First-principles data

scalar-relativistic ωB97M-V gives an isolated pair of neutral Rh and La atoms (lowest electronic state found, relative to the separate atoms) (remark: not checked against measurements) a pair interaction energy at an interatomic distance of 0.35 Å of 9251.6 eV, a pair interaction energy at an interatomic distance of 0.4 Å of 6415.4 eV, a pair interaction energy at an interatomic distance of 0.45 Å of 4625.6 eV, a pair interaction energy at an interatomic distance of 0.5 Å of 3410.6 eV, a pair interaction energy at an interatomic distance of 0.6 Å of 1905.1 eV and a pair interaction energy at an interatomic distance of 0.7 Å of 1098.4 eV.

scalar-relativistic r2SCAN predicts that an isolated pair of neutral Xe and Cs atoms (lowest electronic state found, relative to the separate atoms) (remark: not checked against measurements) has a pair interaction energy at an interatomic distance of 0.8 Å of 826.2 eV, a pair interaction energy at an interatomic distance of 0.9 Å of 539.5 eV, a pair interaction energy at an interatomic distance of 1 Å of 360.5 eV, a pair interaction energy at an interatomic distance of 1.1 Å of 250.0 eV, a pair interaction energy at an interatomic distance of 1.2 Å of 178.4 eV and a pair interaction energy at an interatomic distance of 1.3 Å of 129.9 eV.

scalar-relativistic CCSD(T) predicts that an isolated neutral Mo–Cd atom pair (lowest electronic state found, relative to the separated-atom limit) (remark: not checked against measurements) has a pair interaction energy at an interatomic distance of 0.4 Å of 5557.5 eV, a pair interaction energy at an interatomic distance of 0.45 Å of 3953.0 eV, a pair interaction energy at an interatomic distance of 0.5 Å of 2912.0 eV, a pair interaction energy at an interatomic distance of 0.6 Å of 1675.2 eV, a pair interaction energy at an interatomic distance of 0.7 Å of 985.2 eV and a pair interaction energy at an interatomic distance of 0.8 Å of 577.3 eV.

scalar-relativistic r2SCAN predicts that an isolated neutral Rb–In atom pair (lowest electronic state found, relative to the separated-atom limit) (remark: not checked against measurements) has a pair interaction energy at an interatomic distance of 2.2 Å of 2.884 eV, a pair interaction energy at an interatomic distance of 2.4 Å of 1.282 eV, a pair interaction energy at an interatomic distance of 2.6 Å of 0.422 eV, a pair interaction energy at an interatomic distance of 2.8 Å of -0.019 eV and a pair interaction energy at an interatomic distance of 3 Å of -0.309 eV.

scalar-relativistic LDA gives an isolated neutral As–Re atom pair (lowest electronic state found, relative to the separated-atom limit) (remark: not checked against measurements; lacks spin-orbit coupling, which matters here) a pair interaction energy at an interatomic distance of 1.6 Å of 6.774 eV, a pair interaction energy at an interatomic distance of 1.8 Å of -1.483 eV, a pair interaction energy at an interatomic distance of 2 Å of -4.232 eV and a pair interaction energy at an interatomic distance of 2.2 Å of -4.537 eV.

scalar-relativistic Hartree-Fock predicts that an isolated neutral Rb–Cs atom pair (lowest electronic state found, relative to the separated-atom limit) (remark: not checked against measurements) has a pair interaction energy at an interatomic distance of 1.4 Å of 76.52 eV, a pair interaction energy at an interatomic distance of 1.5 Å of 57.23 eV, a pair interaction energy at an interatomic distance of 1.6 Å of 42.69 eV, a pair interaction energy at an interatomic distance of 1.8 Å of 24.01 eV, a pair interaction energy at an interatomic distance of 2 Å of 13.80 eV and a pair interaction energy at an interatomic distance of 2.2 Å of 8.077 eV.

scalar-relativistic ωB97M-V predicts that an isolated pair of neutral Sn and Au atoms (lowest electronic state found, relative to the separate atoms) (remark: not checked against measurements) has a pair interaction energy at an interatomic distance of 1.5 Å of 36.02 eV, a pair interaction energy at an interatomic distance of 1.6 Å of 22.22 eV, a pair interaction energy at an interatomic distance of 1.8 Å of 7.318 eV, a pair interaction energy at an interatomic distance of 2 Å of 1.023 eV, a pair interaction energy at an interatomic distance of 2.2 Å of -1.490 eV and a pair interaction energy at an interatomic distance of 2.4 Å of -2.328 eV.

scalar-relativistic MP2 predicts that an isolated pair of neutral Li and Sr atoms (lowest electronic state found, relative to the separate atoms) (remark: not checked against measurements) has a pair interaction energy at an interatomic distance of 2 Å of 2.831 eV, a pair interaction energy at an interatomic distance of 2.2 Å of 2.043 eV, a pair interaction energy at an interatomic distance of 2.4 Å of 1.428 eV, a pair interaction energy at an interatomic distance of 2.6 Å of 0.843 eV, a pair interaction energy at an interatomic distance of 2.8 Å of 0.450 eV and a pair interaction energy at an interatomic distance of 3 Å of 0.205 eV.

scalar-relativistic r2SCAN predicts that an isolated neutral N–S atom pair (lowest electronic state found, relative to the separated-atom limit) (remark: not checked against measurements) has a pair interaction energy at an interatomic distance of 0.1 Å of 8463.6 eV, a pair interaction energy at an interatomic distance of 0.125 Å of 5950.5 eV, a pair interaction energy at an interatomic distance of 0.15 Å of 4407.6 eV, a pair interaction energy at an interatomic distance of 0.2 Å of 2662.6 eV, a pair interaction energy at an interatomic distance of 0.25 Å of 1714.2 eV and a pair interaction energy at an interatomic distance of 0.3 Å of 1142.6 eV.

scalar-relativistic PBE0 predicts that an isolated pair of neutral O and Ge atoms (lowest electronic state found, relative to the separate atoms) (remark: not checked against measurements) has a pair interaction energy at an interatomic distance of 1 Å of 30.97 eV, a pair interaction energy at an interatomic distance of 1.1 Å of 13.95 eV, a pair interaction energy at an interatomic distance of 1.2 Å of 3.907 eV, a pair interaction energy at an interatomic distance of 1.3 Å of -1.773 eV and a pair interaction energy at an interatomic distance of 1.4 Å of -4.780 eV.

scalar-relativistic r2SCAN gives an isolated neutral Sc–Ba atom pair (lowest electronic state found, relative to the separated-atom limit) (remark: not checked against measurements) a pair interaction energy at an interatomic distance of 0.6 Å of 1066.3 eV, a pair interaction energy at an interatomic distance of 0.7 Å of 633.7 eV, a pair interaction energy at an interatomic distance of 0.8 Å of 404.0 eV, a pair interaction energy at an interatomic distance of 0.9 Å of 269.7 eV, a pair interaction energy at an interatomic distance of 1 Å of 181.9 eV and a pair interaction energy at an interatomic distance of 1.1 Å of 121.2 eV.

scalar-relativistic PBE0 gives an isolated neutral Ga–Cs atom pair (lowest electronic state found, relative to the separated-atom limit) (remark: not checked against measurements) a pair interaction energy at an interatomic distance of 0.3 Å of 10059.0 eV, a pair interaction energy at an interatomic distance of 0.35 Å of 6800.4 eV, a pair interaction energy at an interatomic distance of 0.4 Å of 4764.3 eV, a pair interaction energy at an interatomic distance of 0.45 Å of 3347.9 eV, a pair interaction energy at an interatomic distance of 0.5 Å of 2413.9 eV and a pair interaction energy at an interatomic distance of 0.6 Å of 1355.7 eV.

scalar-relativistic CCSD(T) gives an isolated neutral Tl–Pb atom pair (lowest electronic state found, relative to the separated-atom limit) (remark: not checked against measurements) a pair interaction energy at an interatomic distance of 0.9 Å of 681.8 eV, a pair interaction energy at an interatomic distance of 1 Å of 433.0 eV and a pair interaction energy at an interatomic distance of 1.1 Å of 278.5 eV.

scalar-relativistic r2SCAN predicts that an isolated neutral V–Xe atom pair (lowest electronic state found, relative to the separated-atom limit) (remark: not checked against measurements) has a pair interaction energy at an interatomic distance of 0.3 Å of 7899.1 eV, a pair interaction energy at an interatomic distance of 0.35 Å of 5343.4 eV, a pair interaction energy at an interatomic distance of 0.4 Å of 3766.3 eV, a pair interaction energy at an interatomic distance of 0.45 Å of 2736.7 eV, a pair interaction energy at an interatomic distance of 0.5 Å of 2005.0 eV and a pair interaction energy at an interatomic distance of 0.6 Å of 1096.6 eV.

scalar-relativistic MP2 gives an isolated pair of neutral V and Ba atoms (lowest electronic state found, relative to the separate atoms) (remark: not checked against measurements) a pair interaction energy at an interatomic distance of 0.4 Å of 3847.3 eV, a pair interaction energy at an interatomic distance of 0.45 Å of 2782.6 eV, a pair interaction energy at an interatomic distance of 0.5 Å of 2014.2 eV, a pair interaction energy at an interatomic distance of 0.6 Å of 1091.2 eV, a pair interaction energy at an interatomic distance of 0.7 Å of 640.7 eV and a pair interaction energy at an interatomic distance of 0.8 Å of 402.4 eV.

scalar-relativistic ωB97M-V predicts that an isolated pair of neutral Ti and Os atoms (lowest electronic state found, relative to the separate atoms) (remark: not checked against measurements) has a pair interaction energy at an interatomic distance of 0.7 Å of 665.0 eV, a pair interaction energy at an interatomic distance of 0.8 Å of 376.9 eV and a pair interaction energy at an interatomic distance of 0.9 Å of 217.5 eV.